DFT results

| Compound | Symmetry | Case | Functional | Result |
|---|---|---|---|---|
| PtAs | #164 | neutral V_As, simulation box of 36 atoms | r2SCAN+SOC | density of states within about 0.4 eV of the Fermi energy 0.402 states/eV per atom |
| infinite-layer SrCuO2 | P4/mmm | Y substituting for Sr, 1 in 8 | HSE06 | density of states within about 0.4 eV of the Fermi energy 0.130 states/eV per atom |
| In2CdO4 | #141 | Sn_Cd, 1-in-4 replacement | DD-PBE0 | theoretical largest spacing between adjacent energy levels near the Fermi level 1.157 eV; theoretical E_LUMO − E_HOMO 1.042 eV |
| Ga4La3Cl | #140 | In_Ga, 1-in-16 replacement | GGA-PBEsol | substitution energy 0.4 eV |
| Ag2RhMg3 | #123 | In_Mg (13-fold site), 1-in-12 replacement | r²SCAN | unit-cell parameter a 3.156 Å; lattice parameter c 10.28 Å; mean distance between the dopant and its 13 nearest neighbours 2.929 Å; lattice volume change on a per-atom basis 1.088 % |
| Ag2Au4Ca | #139 | (101) face, t_film = 4.3 Å | GGA-PBEsol | WF 5.0 eV |
| MoNbS3Se | #6 | - | HSE06+D3(BJ) | theoretical band-gap energy 0.0 eV |
| AlIn2AsSb2 | #22 | - | LDA | density of states within about 0.4 eV of the Fermi energy 0.409 states/eV per atom |
| SnZn2Se4 | #111 | - | r²SCAN | electron effective mass 0.15 m0 |
| FeRuMgP2 | #119 | neutral V_Ru, simulation box of 25 atoms | PBEsol+DMFT | largest screened d-shell local moment in the paramagnetic phase 0.340 μB; largest instantaneous d-shell magnetic moment 1.692 μB |
| Ag3SbF12 | #2 | neutral F_i, 32-atom simulation cell, with respect to the elemental phases | GGA-PBEsol | ΔEf 0.0 eV |
| AlIn4P4As | #119 | Zn_Al, 1-in-5 replacement | GGA-PBEsol | substitution energy 1.2 eV |